Calculated properties

the reaction Ir(EtCp)* + H* → Ir* + EtCpH* on Ir(100) (EtCpH: 1-ethylcyclopentadiene) was studied in RPBE//rev-vdW-DF2 (remark: only an estimate, as no saddle converged), where its activation barrier from reactants adsorbed at infinite separation equals 3.22 eV.
the reaction Rh(EtCp)(chd)* + O* → Rh(cyclo[C(CHCH3)CHCHCHCH])(chd)* + OH* on Rh(100) (chd: 1,3-cyclohexadiene) was studied in r2SCAN+rVV10//rev-vdW-DF2 (remark: the same calculation in rev-vdW-DF2 missed its lab check), where its activation barrier from reactants adsorbed at infinite separation equals 0.97 eV.